DFT results

Cl8CsGe2Sb [P-1], Mössbauer signal from 121Sb nuclei by r2SCAN+rVV10 → isomer shift against InSb (Sb) -10.64 mm/s, quadrupole coupling (Sb) -4.88 mm/s, field gradient Vzz (Sb) 11.1 ×10²¹ V/m², field gradient's asymmetry (Sb) 0.54
AuNaO4Pd [Imma] by r2SCAN shifted to the HSE06 gap → refractive index at long wavelengths 2.61, electronic permittivity 6.83, refractive index at 589 nm 2.73, birefringence at long wavelengths 0.364, birefringence at 589 nm 0.519, onset of direct absorption at 1 per μm 1.47 eV
Al5Co6V [Cmmm] by DFT (r2SCAN) → elastic constant (C11) 366 GPa, elastic constant (C12) 64.4 GPa, elastic constant (C13) 113 GPa, elastic constant (C22) 365 GPa, elastic constant (C23) 109 GPa, elastic constant (C33) 351 GPa
F3InV [C2/m] by r2SCAN+U+rVV10 → Neel temperature 90 K, mean field temperature 303 K, Curie Weiss temperature -360 K, magnon bandwidth 54 meV, fastest magnon speed 20 km/s
AsBe2H2Li [P2_1/m] by DFT (r2SCAN) → volume 13 Å³/atom
Hf2MnSi2 [P4/mbm] by DFT (r2SCAN) → states at Fermi level with spin-orbit coupling 0.43 per eV per atom, cohesive energy with spin-orbit coupling 5.64 eV/atom
B2Ni2Ta [Cmc2_1] by DFT (r2SCAN) → field gradient Vzz (Ta) -6.11 ×10²¹ V/m², field gradient's asymmetry (Ta) 0.71, quadrupole coupling size (Ta) 468 MHz, highest NQR line (Ta) 95.0 MHz
Ba3Eu2Si2N6 [C2/c] by DFT (r2SCAN) → site moments (Eu) 6.56 μB
Ni9Sc2Y [R-3m] by DFT (r2SCAN) (remark: metallic, and in good metals electrons carry most of the heat) → bulk over shear modulus 2.33, longitudinal sound speed 5.86 km/s, transverse sound speed 3.06 km/s, mean sound speed 3.42 km/s, Debye temperature 431 K, minimum lattice thermal conductivity 1.2 W/(m K)
Al3Ir [P6_3/mmc] by DFT (r2SCAN) → mean Bader charge (Ir) -5.81 e, mean Bader charge (Al) 1.94 e
Cl6HgMnTl2 [C2/m] by r2SCAN+U+rVV10 → volume 26 Å³/atom
HfSc2Se4 [Cmmm] by DFT (r2SCAN) → field gradient Vzz (Sc) -1.04 ×10²¹ V/m², field gradient's asymmetry (Sc) 0.35, quadrupole coupling size (Sc) 5.54 MHz, highest NQR line (Sc) 1.17 MHz, field gradient Vzz (Hf) -4.73 ×10²¹ V/m², field gradient's asymmetry (Hf) 0.14
Au3Ga4InLa2 [P-4m2] by DFT (r2SCAN) → nearest neighbours (Au–Ga) 2.51 Å, nearest neighbours (In–Ga) 2.72 Å, nearest neighbours (La–Ga) 3.36 Å
Ga5O14Y3Zr [P321] by DFT (r2SCAN) → formation energy -2.9 eV/atom
Co2TiZn [P4/mmm] by DFT (r2SCAN) → permittivity at 633 nm (ε1) 6.5, permittivity at 633 nm (ε2) 31
Br6K4Ni [R-3c] by r2SCAN+U+rVV10 → nearest neighbours (Ni–Br) 2.62 Å, nearest neighbours (K–Br) 3.17 Å
BiRhY [P-62m] by DFT (r2SCAN) → mean interband ε2 from 800 to 2500 nm 25
ordered Mg1.5Zn3.5Ga [R-3m] by DFT (r2SCAN) → unscreened plasma energy of free electrons 6.23 eV, least unscreened plasma energy over polarisations 5.88 eV, lowest plasmon 12.71 eV, plasmonic quality −ε1/ε2 at 633 nm 0.91, sunlight absorbed by an opaque piece 19 %, daylight through a 10 nm film 11 %
PtSc3Si2Zn3 [P-62m] by DFT (r2SCAN) → resistivity times mean free path along worst axis 26.9 ×10⁻¹⁶ Ω m²
Te3Zr2 [P2_1/m] by hybrid DFT (HSE06) → calculated band gap with spin-orbit coupling 0.00 eV
Y6C2NS3 [C2/m] by DFT (r2SCAN) → elastic constant (C44) 98.7 GPa, elastic constant (C55) 80.4 GPa, elastic constant (C66) 72.2 GPa, elastic constant (C15) 11.8 GPa, elastic constant (C25) -2.5 GPa, elastic constant (C35) -6.1 GPa
InSc2Zn2 [Cmmm] by DFT (r2SCAN) → electrons per atom (filled shells, Sc 3d) 2.0, band centre from the Fermi level (filled shells, Sc 3d) -1.54 eV, electrons per atom (filled shells, Zn 3d) 9.9, band centre from the Fermi level (filled shells, Zn 3d) -7.42 eV, electrons per atom (filled shells, In 5s) 1.3, band centre from the Fermi level (filled shells, In 5s) -5.93 eV
C20H26O16Zn2 [P-1] by r2SCAN+rVV10 shifted to the HSE06 gap → refractive index at long wavelengths 1.71, electronic permittivity 2.93, refractive index at 589 nm 1.75, birefringence at long wavelengths 0.294, birefringence at 589 nm 0.331, Abbe number 23
C18H14FNO4 [P2_1] by r2SCAN with spin–orbit coupling → valence spin splitting 0.00 meV, conduction spin splitting 0.00 meV